First-principles data

* rhombohedral Ga₄AlP₃As₂ (R3m, rhombohedral), biaxially strained by +3% in the (101̄0) plane: hybrid DFT (HSE06) calculated lowest direct bandgap 1.641 eV
* Ta3W2Mo (P4/mmm): DFT (r2SCAN) a-axis lattice constant 3.224 Å, c 9.659 Å, crystallographic density Dx 16.64 g/cm³, average nearest-neighbor distance 2.788 Å
* tetragonal Mg₂HfZr₃In₆ (I4mm, tetragonal): r2SCAN+D3(BJ)-ATM volume per atom 22 Å³ per atom
* tetragonal Mg₂La₂Sb₂N (I4/mmm, tetragonal): mBEEF volume per atom 24 Å³ per atom